Computed values

## La3Ru2Ga9 in Immm
r²SCAN results
volume-specific absorption cross-section σ_abs/V of a small sphere in H₂O (400–700 nm): 13 μm²/μm³
volume-specific absorption cross-section σ_abs/V of a small sphere in H₂O (700–1350 nm): 4.0 μm²/μm³

## RhZn2In in I4/mmm
r²SCAN results
volume-specific absorption cross-section σ_abs/V of a small sphere in H₂O (400–700 nm): 13 μm²/μm³
volume-specific absorption cross-section σ_abs/V of a small sphere in H₂O (700–1350 nm): 6.3 μm²/μm³

## Sr3Pd4As4 in Pmmm
r²SCAN results
volume-specific absorption cross-section σ_abs/V of a small sphere in H₂O (400–700 nm): 19 μm²/μm³
volume-specific absorption cross-section σ_abs/V of a small sphere in H₂O (700–1350 nm): 11 μm²/μm³

## La2NiAu3Sn4 in P-4m2
r²SCAN results
volume-specific absorption cross-section σ_abs/V of a small sphere in H₂O (400–700 nm): 17 μm²/μm³
volume-specific absorption cross-section σ_abs/V of a small sphere in H₂O (700–1350 nm): 5.9 μm²/μm³